Calculated properties

formula; symmetry; case; theory; remark; result
TiRuSi (titanium ruthenium silicide); Pnma, orthorhombic; +1% [010] uniaxial strain; r2SCAN+D3(BJ); -; "E_strained − E_unstrained 0.958 meV/atom; uniaxial stress σ (positive in tension) 1.743 GPa"
Lu2NiO4; Fmmm; -; HISS; -; conduction-band effective mass 0.38 m_0
HfFeIr6 intermetallic; Fm-3m, cubic; -; SevenNet-0 (machine-learned potential); not the ground state; atomic volume 14.8 Å³/atom
CoPd2; Cmcm; spins up-down-up-down; WC; -; magnetic moment per atom 0.00 Bohr magnetons per atom